ZrCuAl [P31m] / HSE06 / average DOS within approximately ±0.4 eV of the Fermi level: 0.317 states/eV per atom
Fe₃Li₄NbO₁₂ [P2], neutral Fe monovacancy (site 2 of 3), supercell size: 40 atoms / HSE06 (remark: not the ground state) / theoretical energy of the lowest unoccupied state relative to the highest occupied state: 0.435 eV / total magnetization of the cell: 20 μB / largest local spin magnetic moment μ_spin: 2.566 μB
CaCoRuSi₂ [I4̄m2], (100)-oriented surface, 8.0 Å thick film / r²SCAN / average nearest-neighbour interatomic distance: 2.428 Å / extent of the slab's atomic coordinates along the surface normal: 6.195 Å / shortest interatomic distance: 2.240 Å
Al₃Cu₇Ru₂ [P3m1], substitutional Zn impurity at the Cu site (next to 4 Al and 10 Cu), 14.3% Zn substitution / r²SCAN / average DOS within approximately ±0.4 eV of the Fermi level: 0.503 states/eV per atom